Simulation summary

1. MgBiSbF12 [P1], +3% biaxial strain in the (001) plane, other dimensions held: r2SCAN+D3(BJ) mean NN distance 1.942 Å, minimum first-shell coordination distance d_min of F 1.853 Å, distance from fluorine to the furthest atom in its first coordination sphere 2.071 Å